| Formula | Space group | Case | Functional | Result |
|---|---|---|---|---|
| Ag3Cu | #166 | (11-20) slab, 7.0 Å thick film | r²SCAN | mean nearest-neighbour (NN) spacing 2.674 angstrom; separation of the film's two opposite outermost atomic planes 5.754 angstrom; minimum interatomic distance 2.377 angstrom |
| Ba6PN2 | #12 | (010) slab, 4.1 Å thick film | r²SCAN | mean nearest-neighbour (NN) spacing 2.539 angstrom; separation of the film's two opposite outermost atomic planes 2.949 angstrom; minimum interatomic distance 2.471 angstrom |
| FePd2Zn | - | (110) surface slab, approximately 8 Å thick, with Ag on the outermost Zn sites | GGA-PBEsol | mean nearest-neighbour (NN) spacing 2.548 angstrom; thickness between the outermost atoms 6.558 angstrom; minimum distance d_min from a substitution site to any atom in the rest of the slab 2.814 angstrom |
| PdCo3SiGe3 | #8 | (010) slab, 8.9 Å thick film | r²SCAN | mean nearest-neighbour (NN) spacing 2.284 angstrom; separation of the film's two opposite outermost atomic planes 7.999 angstrom; minimum interatomic distance 2.177 angstrom |
| lacunar spinel V4GeSe8 | #216 | (001) slab, 15.1 Å thick film | GGA-PBEsol | mean nearest-neighbour (NN) spacing 2.407 angstrom; separation of the film's two opposite outermost atomic planes 12.91 angstrom; minimum interatomic distance 2.351 angstrom |
| RhNi5Cu6 | #10 | (001) slab, 6.1 Å thick film | GGA-PBEsol | mean nearest-neighbour (NN) spacing 2.439 angstrom; separation of the film's two opposite outermost atomic planes 4.170 angstrom; minimum interatomic distance 2.409 angstrom |
| CoPS (cobalt phosphosulfide) | #29 | (100) slab, 5.3 Å thick film | GGA-PBEsol | mean nearest-neighbour (NN) spacing 2.106 angstrom; separation of the film's two opposite outermost atomic planes 3.830 angstrom; minimum interatomic distance 2.066 angstrom |
| Co3Ni2 | #166 | (10-11) slab, 4.2 Å thick film | GGA-PBEsol | mean nearest-neighbour (NN) spacing 2.339 angstrom; separation of the film's two opposite outermost atomic planes 3.457 angstrom; minimum interatomic distance 2.331 angstrom |
| Mn2ZrGe2 | - | (100) surface slab, roughly 8 angstroms thick, using the ordered phase's crystallographic axes, outermost manganese atoms replaced by nickel | GGA-PBEsol | mean nearest-neighbour (NN) spacing 2.432 angstrom; thickness between the outermost atoms 5.995 angstrom; minimum distance d_min from a substitution site to any atom in the rest of the slab 2.318 angstrom |
| Pt8PdAl2 | #12 | (001) slab, 17.8 Å thick film | r²SCAN | mean nearest-neighbour (NN) spacing 2.611 angstrom; separation of the film's two opposite outermost atomic planes 17.14 angstrom; minimum interatomic distance 2.505 angstrom |
| Y3CoTe | #11 | (010) slab, 5.8 Å thick film | GGA-PBEsol | mean nearest-neighbour (NN) spacing 2.608 angstrom; separation of the film's two opposite outermost atomic planes 4.641 angstrom; minimum interatomic distance 2.270 angstrom |
| ZrTeSe4 | #12 | two-dimensional (2D) nanosheet, 1L nanosheet | HSE06+D3 | mean nearest-neighbour (NN) spacing 2.709 angstrom; thickness between the outermost atoms 3.165 angstrom; a-axis length 3.843 angstrom; b lattice parameter 6.782 angstrom |
| Sr2Ag | #12 | (001) slab, 7.5 Å thick film | GGA-PBEsol | mean nearest-neighbour (NN) spacing 3.049 angstrom; separation of the film's two opposite outermost atomic planes 6.183 angstrom; minimum interatomic distance 2.793 angstrom |
| InGa4Bi | - | (11-20) film, about 7 Å thick, with Zn for the outermost Ga | GGA-PBEsol | mean nearest-neighbour (NN) spacing 2.808 angstrom; thickness between the outermost atoms 5.151 angstrom; minimum distance d_min from a substitution site to any atom in the rest of the slab 2.695 angstrom |
| LaHfAs2 | R-3m | (10-10) surface, 9.2 Å film | r²SCAN | mean nearest-neighbour (NN) spacing 2.687 angstrom; separation of the film's two opposite outermost atomic planes 8.514 angstrom; minimum interatomic distance 2.493 angstrom |
| RuPdGa2 | #123 | (110) slab, 6.5 Å thick film | r²SCAN | mean nearest-neighbour (NN) spacing 2.565 angstrom; separation of the film's two opposite outermost atomic planes 4.476 angstrom; minimum interatomic distance 2.510 angstrom |